crystal  symmetry  system  functional  remark  result
dissociative (e,2e) reaction of gas-phase LiCl yielding Li⁺ and atomic Cl  -  -  B2GP-PLYP-D3(BJ)//ωB97X-D3(BJ)  not checked against measurements  thermochemical threshold energy at 0 K 10.16 eV
a-In–Ga–Zn–O with cation ratio In:Ga:Zn = 1:3:2  -  Zn atom (neighbours O at 1.94, 2.04 and 2.07 Å; H at 1.66 Å; nearest metal Ga at 2.83 Å; 1.66 Å from the defect) at an O vacancy holding one H (charge +1; as H on metal; the missing O was bonded to 1 In, 1 Ga and 1 Zn; nearest metals Zn at 1.8 Å, In at 2.2 Å, Ga at 2.7 Å, Zn at 3.3 Å and Zn at 3.7 Å)  LAK ΔSCF on r2SCAN geometries  not checked against measurements; a learned potential made the glass; without the cell's charged background, about 0.2 eV higher per unit of positive charge  core-level Zn 2p binding-energy shift (relative to its element's mean in the defect-free film) 0.16 eV
Ir (465)  Fm-3m, No. 225  unreconstructed, vicinal to (111)  LDA on rescaled PBEsol geometries  not checked against measurements  surface energy 3.1 J/m²
hafnon (HfSiO4)  -  V_O, charge -1, spin 1/2, about Cs symmetry, nucleus: O with 1 Si at 1.69 Å and 2 Hf at 2.09 to 2.23 Å, 3.94 Å from the atom with the most spin, mean of 2 alike  PBEsol on HSE06 geometries  this charge is never the stable one  isotropic ¹⁷O hyperfine coupling a -12.7 MHz; axial ¹⁷O hyperfine coupling b (A∥ = a + 2b) -1.53 MHz; net spin on the atom (in its Voronoi cell) 0.012 electrons
Nb4N3  I4/mmm, No. 139  W solute, rich limits set by the pure elements or spontaneous vacancies, ignoring other compounds  r2SCAN meta-GGA  this method missed its lab check  equilibrium activation energy of diffusion by Nb vacancies, from its most stable site (Nb-rich) 5.28 eV; equilibrium activation energy of diffusion by Nb vacancies, from its most stable site (N-rich) 3.66 eV
a-In–Ga–Zn–O with cation ratio In:Ga:Zn = 1:1:2  -  In atom (neighbours O at 2.05, 2.13, 2.13, 2.14 and 2.21 Å; nearest metal In at 3.04 Å; 5.75 Å from the defect) at an O vacancy holding two H (charge +1; as H2; the missing O was bonded to 2 In and 2 Zn; nearest metals In at 2.1 Å, Zn at 2.3 Å, In at 2.6 Å, Zn at 3.0 Å and Ga at 3.4 Å)  LAK on r2SCAN geometries  a learned potential made the glass; it may ionize in a larger cell; this form is never the stable one in HSE06  net s spin on the atom (in its PAW sphere) 0.003 electrons; net p spin on the atom (in its PAW sphere) 0.001 electrons; net d spin on the atom (in its PAW sphere) 0.001 electrons
NH2 adsorbed on the hydroxylated bixbyite Y2O3 (111) surface (3.1 bridging OH nm⁻²)  -  coverage 0.52 per nm², intact  r2SCAN+rVV10  -  deformation energy of the surface 0.13 eV; deformation energy of the adsorbate 0.01 eV; interaction energy of the deformed adsorbate and surface -0.98 eV; nonlocal dispersion term of the adsorption energy -0.13 eV; zero-point energy change on adsorption 0.12 eV; highest harmonic wavenumber of the adsorbate 3499 cm-1
α-quartz GeO2  P3121  Mg on Ge's site, charge -2  r2SCAN meta-GGA  such values missed their lab check  initial-state O 1s binding-energy shift from the perfect crystal (mean over 4 atoms 1.9 Å from the defect's centre) -3.14 eV; initial-state Ge 2p binding-energy shift from the perfect crystal (mean over 2 atoms 3.1 Å from the defect's centre) -1.83 eV; initial-state Ge 2p binding-energy shift from the perfect crystal (mean over 2 atoms 3.2 Å from the defect's centre) -1.85 eV; initial-state O 1s binding-energy shift from the perfect crystal (one atom 3.3 Å from the defect's centre) -1.11 eV; initial-state O 1s binding-energy shift from the perfect crystal (mean over 2 atoms 3.4 Å from the defect's centre, the lower in value of 2 sorts there) -1.39 eV; initial-state O 1s binding-energy shift from the perfect crystal (one atom 3.4 Å from the defect's centre, the higher in value of 2 sorts there) -1.10 eV
InSe/α-In2Se3 heterostructure (monolayer on polar monolayer)  -  1×1 on 1×1 cells, the polar layer strained to fit, the polar layer's dipole towards InSe, which lies on its fourfold side  r2SCAN+rVV10  not checked against measurements  interlayer binding energy 14.89 meV/Å²; interlayer spacing between the facing atomic planes 3.100 Å; electrostatic potential step (vacuum above minus below) 1.363 V; electron transfer from the polar layer to InSe 0.22 ×10¹² cm⁻²
reaction CoCl2(NH3)(g) + e⁻ → CoCl(NH3)⁻(g) + Cl(g)  -  -  PBE0-D3(BJ)//ωB97X-D3(BJ)  not checked against measurements; a ground state's spin is unsure  thermochemical threshold energy at 0 K 3.28 eV
monoclinic HfO2  -  P_Hf, net spin 0 μB at charge +1 and 1 μB at charge 0, in a metastable form at charge +1  r2SCAN meta-GGA  one charge is never the lowest (negative U); one vibration describes it poorly; from an extrapolated curve; such values missed their lab check  Huang Rhys factor (charge 0, from the geometry of charge +1) 98
aqueous SiF3-OSiF3  -  before any attack on the bond shown by the dash  ωB97M-V/SMD//B3LYP-D4  -  Si-O Wiberg bond order (bond to the leaving group) 0.72; intrinsic atomic orbital charge on the central Si 2.19 e; intrinsic atomic orbital charge on the leaving O -1.03 e; HOMO energy -14.073 eV; LUMO energy (may be a diffuse state) 0.413 eV
(2×1) dimer reconstruction of silicon (100) bearing one chemisorbed hydrogen atom on each dimer atom  -  reaction Si-H* + SiH3(NSi2H6) → Si-NSi2H6* + SiH4 (ligand's swap with surface hydrogen), 1.18 nm² cell  HSE06-D3(BJ)//r2SCAN+rVV10 with a ωB97M-V cluster correction  not checked against measurements; the saddle covers only part of the step  activation barrier (from the adsorbed state) 1.69 eV; transition-state energy (relative to the separated reactants) 1.09 eV; reverse barrier (from the adsorbed products) 1.61 eV; overall barrier (largest rise from any state to a later one, desorption included) 1.69 eV
gas-phase dissociative electron attachment e⁻ + Me2SO → CH3S(O)CH2⁻ + H  -  parent molecule: dimethyl sulfoxide  CCSD(T)//ωB97X-D3(BJ)  not checked against measurements  thermochemical threshold energy at 0 K 2.64 eV
gas-phase electron-impact dissociative ionization CCl3I + e⁻ → Cl⁺ + CCl2I + 2e⁻  -  -  B2GP-PLYP-D3(BJ)//ωB97X-D3(BJ)  this method's mean absolute error is over its lab check's limit  thermochemical threshold energy at 0 K 15.68 eV
monocation [Fe(CH2N5)(H2O)5]⁺ in water solution  -  octahedral, quintet, ligand bound by 1 ring N; ligand, in any protonation state: 5-aminotetrazolate  ωB97M-V/SMD//B3LYP-D4 with 12 explicit outer waters  -  total intrinsic atomic orbital charge on the outer waters 0.31 e
CoAl  Pm-3m, No. 221  freestanding 0.73-nm-thick (111)-oriented thin film, 9 atomic layers, both faces Al-terminated, 300 K, current along [10-1]  RPBE on rescaled PBEsol geometries  not checked against measurements  ballistic conductance per width (Fermi level shifted by -0.2 eV) 7.91 G₀/nm; ballistic conductance per width (Fermi level shifted by -0.1 eV) 7.68 G₀/nm; ballistic conductance per width (Fermi level shifted by +0.1 eV) 6.29 G₀/nm; ballistic conductance per width (Fermi level shifted by +0.2 eV) 5.70 G₀/nm
second intermediate in the aqueous oxidation of the Ge-Si bond of Ge(SiH3)(OH)2-SiH3 (a cluster model of SiGe) by H2O2  -  1 further explicit water, etchant at 1 mol/L, multistep oxidation; at this point: with the bond broken and nothing in its place  B3LYP-D4/C-PCM  -  Ge-Si distance (bond to the leaving group) 5.315 Å
diffusive transport of carbon along the Σ3[1-10](111) symmetric tilt GB in rhodium (fcc)  -  -  DFT (PBEsol)  the same calculation in r2SCAN missed its lab check  segregation energy from its most stable site in bulk Rh (negative if bound) 0.00 eV
LaAuIn  P-62m, No. 189  r2SCAN structure  PBEsol + Boltzmann transport with a constant mean free path  not checked against measurements  transverse orbital magnetoresistance Δρ/ρ (averaged over three axes, with field times mean free path at 100 T nm) 0.71 %; transverse orbital magnetoresistance Δρ/ρ (averaged over three axes, with field times mean free path at 1000 T nm) 29 %; longitudinal orbital magnetoresistance Δρ/ρ (averaged over three axes, with field times mean free path at 100 T nm) 0.26 %; longitudinal orbital magnetoresistance Δρ/ρ (averaged over three axes, with field times mean free path at 1000 T nm) 8.9 %
a-In–Ga–Zn–O with cation ratio In:Ga:Zn = 1:2:1  -  O atom (bonded to 1 Ga and 2 Zn; 2.50 Å from the defect) at an O vacancy holding two H (charge 0; as two H on metals; the missing O was bonded to 1 In, 2 Ga and 1 Zn; nearest metals Ga at 1.8 Å, Ga at 2.1 Å, In at 2.1 Å, Zn at 2.6 Å and Zn at 3.6 Å)  r2SCAN meta-GGA  not checked against measurements; a learned potential made the glass; with the core hole its sign may differ  initial-state O 1s binding-energy shift (relative to its element's mean in the defect-free film) -0.09 eV; initial-state O 1s binding-energy shift (relative to the same atom without the defect) 0.28 eV
hole-induced peroxide defect (self-trapped holes, net charge +2) in amorphous In-Ga-Zn oxide of atomic ratio In:Ga:Zn = 3:2:1  -  on atoms within a few Å of an O site at the top of the valence band, originally bonded to Zn at 1.90 Å, Ga at 1.90 Å, Zn at 1.97 Å, In at 2.18 Å  HSE06 (relaxed in HSE06)  a learned potential made the glass; not checked against measurements, and a related check on crystals missed; one site in one model  transition level below conduction band (+2/0) 1.54 eV; transition level above valence band (+2/0) 0.89 eV
bare W(110) surface  -  N atom (in C2H6N; bonded to 2 C, and to 2 W of the surface) of reacted Ta(NMe2)5 (split into C8H24N4Ta (on W) and C2H6N (on W)), coverage 0.88 per nm²  PBEsol ΔSCF on r2SCAN+rVV10 geometries  not checked against measurements; other products may be lower  core-level N 1s binding-energy shift (relative to N bonded to 2 C and Ta in gaseous Ta(NMe2)5, the mean over its unlike such atoms, after adding the adsorbate-free surface's work function) 1.01 eV
SiO2(101) surface in the α-cristobalite phase with a silanol number of 4.9 OH/nm² (single silanols)  -  etch step (*O)3Si(CH3) + HF(g) → (*O)3SiF + CH4(g) (HF replacing CH3), 1.63 nm² cell  HSE06-D3(BJ)//r2SCAN+rVV10 with a CCSD(T) cluster correction  r2SCAN+rVV10 missed its lab check on barriers  activation barrier (from the adsorbed state) 2.42 eV; transition-state energy (relative to the separated reactants) 1.84 eV; reverse barrier (from the adsorbed products) 3.33 eV